First-principles data

crystal & space group & method & remark & result \\
\hline
La$_2$SrSe$_4$ & Fd$\bar{3}$m & r2SCAN+rVV10 & without LO-TO splitting & highest zone-center phonon 187 cm-1 \\
TiFeO$_3$ & P1 & r2SCAN+U and HSE06 & signs depend on the cell's orientation & piezoelectric stress coefficient (e31) -0.05 C/m²; piezoelectric stress coefficient (e32) 0.06 C/m²; piezoelectric stress coefficient (e33) -0.05 C/m²; piezoelectric stress coefficient (e34) 0.12 C/m²; piezoelectric stress coefficient (e35) 0.17 C/m²; piezoelectric stress coefficient (e36) 0.10 C/m² \\